DFT results

[RPBE//r2SCAN+rVV10] Si0.5Ge0.5(100)-(2×1):Cl (one Cl per dimer atom), etch step (*Si)2SiCl2 + HCl(g) → (*Si)SiCl3 + *SiH (HCl breaking the Si-Si back bond; once the site has reacted with 1 Cl2), scission of the 2.33 Å bond at the Si center initially coordinated by Cl (2.04 Å), Cl (2.06 Å), Si (2.33 Å) and Si (2.33 Å), 1.22 nm² cell (remark: not checked against measurements; includes the strain of a crowded layer; one random arrangement of the alloy): reactant adsorption energy (negative if bound) = 0.08 eV, reaction energy from separated reactants to product = 0.22 eV, relative energy of the product at the best site found (separated reactants as zero) = -0.14 eV